Computed values

B20 nickel monosilicide by LDA => density of states within about 0.2 eV of the Fermi level 0.334 states/eV per atom
trigonal TiTaN$_{2}$ (titanium tantalum nitride) in P$\bar{3}$m1 by AM05 => density of states within about 0.4 eV of the Fermi level 0.542 states/eV per atom